[r²SCAN] In7Te10 (indium telluride) (R32), molybdenum substitutional on indium (site 1 of 3), 1 in every 14 substituted (remark: doubtful: a missing or small moment may come from starting with too little spin, or none): substitution energy = 3.3 eV